Computed values

1T-NbSe2, +5.4% shear strain between [11-20] and [0001]; HSE06+D3(BJ); DOS near E_F (about ±0.2 eV) 0.419 states/eV per atom; Fermi-surface average of v_F 6.428 10⁵ m/s; energy difference ΔE with respect to the unstrained lattice 6.033 meV atom⁻¹; shear component of the stress tensor 1.723 GPa
Fe2Co in I4/mmm, at 4 GPa; LDA; DOS near E_F (about ±0.2 eV) 0.673 states/eV per atom; Fermi-surface average of v_F 3.938 10⁵ m/s; spin polarization near E_F -42.66 %; maximum local spin moment 2.564 μ_B
tungsten phosphide W2P3 in P6_3/mmc, no. 194; vdW-DF-cx; DOS near E_F (about ±0.2 eV) 0.649 states/eV per atom
Zr-Zn-Ga compound ZrZnGa2 in P4/mmm, no. 123; BEEF-vdW; DOS near E_F (about ±0.2 eV) 0.280 states/eV per atom; Fermi-surface average of v_F 8.040 10⁵ m/s
strontium silver indium germanide SrAg2InGe in Imm2, no. 44; r2SCAN+SOC; DOS near E_F (about ±0.2 eV) 0.375 states/eV per atom
In2C in P63/mmc; r²SCAN; DOS near E_F (about ±0.2 eV) 0.059 states/eV per atom
HfTi2S5Se in P3m1; r2SCAN+D3(BJ)+SOC; DOS near E_F (about ±0.2 eV) 0.113 states/eV per atom
Mg2YSi2 in P4/mmm, +1.6% biaxial strain in the (001) plane; GGA-PBEsol; DOS near E_F (about ±0.2 eV) 0.347 states/eV per atom; energy difference ΔE with respect to the unstrained lattice 4.984 meV atom⁻¹; average in-plane stress (tensile positive) 2.449 GPa
lanthanum nickel antimonide La2NiSb in Amm2, no. 38, on the lattice of Sc2NiSb; OFR2; DOS near E_F (about ±0.2 eV) 0.706 states/eV per atom; Fermi-surface average of v_F 3.676 10⁵ m/s
hafnium indium nitride Hf2In2N in R-3m, no. 166; HSE12; DOS near E_F (about ±0.2 eV) 0.279 states/eV per atom
La2PdAgGe2 in P-6m2; vdW-DF-cx; DOS near E_F (about ±0.2 eV) 0.633 states/eV per atom
Ta-Sn compound TaSn in P2_13, no. 198; LAK; DOS near E_F (about ±0.2 eV) 0.330 states/eV per atom
zirconium aluminum nitride Zr2AlN in R-3m, no. 166; LDA; DOS near E_F (about ±0.2 eV) 0.363 states/eV per atom; Fermi-surface average of v_F 4.538 10⁵ m/s
HfZrMo4 in F-43m; PBEsol+SOC; DOS near E_F (about ±0.2 eV) 0.553 states/eV per atom
Nb4W3Al in Pmmm; GGA-PBEsol; DOS near E_F (about ±0.2 eV) 0.554 states/eV per atom; Voigt–Reuss–Hill shear modulus 69.14 GPa; Young's modulus (Voigt–Reuss–Hill average) 187.8 GPa; Poisson's ratio (Voigt–Reuss–Hill average) 0.358; v_L (polycrystal) 5.115 km s⁻¹; polycrystalline transverse sound velocity 2.405 km s⁻¹
Mg-Sc-Zn-Al compound Mg3Sc3Zn2Al in P-62m, no. 189, on the lattice of Mg3Y3Zn2Al; GGA-PBEsol; DOS near E_F (about ±0.2 eV) 0.652 states/eV per atom
ruthenium aluminum germanide Ru2Al2Ge in P-3m1, no. 164; GGA-PBEsol; DOS near E_F (about ±0.2 eV) 0.497 states/eV per atom; Voigt–Reuss–Hill shear modulus 72.35 GPa; Young's modulus (Voigt–Reuss–Hill average) 190.7 GPa; second-order elastic constant C11 281.6 GPa; second-order elastic constant C12 145.6 GPa; second-order elastic constant C13 100.0 GPa
Ni-Au-Cu-Sn compound NiAu2CuSn2 in Immm, no. 71, at 4 GPa; vdW-DF; DOS near E_F (about ±0.2 eV) 0.465 states/eV per atom
Ir-In-Al compound Ir3InAl2 in P4/mmm, no. 123; HSE; DOS near E_F (about ±0.2 eV) 0.204 states/eV per atom
Ta-W-Ru compound TaWRu in Amm2, no. 38; r2SCAN+SOC; DOS near E_F (about ±0.2 eV) 0.773 states/eV per atom
Ti-Pd-Au compound TiPdAu in I4mm, no. 107, -1% biaxial strain in the (110) plane; MS0; DOS near E_F (about ±0.2 eV) 0.397 states/eV per atom; Fermi-surface average of v_F 4.456 10⁵ m/s; energy difference ΔE with respect to the unstrained lattice 4.273 meV atom⁻¹; average in-plane stress (tensile positive) -4.340 GPa
Nb3MoC2N2 in Pmm2; r2SCAN+SOC; DOS near E_F (about ±0.2 eV) 0.419 states/eV per atom
Ta-Pd-In compound TaPd6In in P4/mmm, no. 123; r²SCAN; DOS near E_F (about ±0.2 eV) 0.138 states/eV per atom
Pd-Ag compound PdAg2 in P-3m1, no. 164; LDA; DOS near E_F (about ±0.2 eV) 0.382 states/eV per atom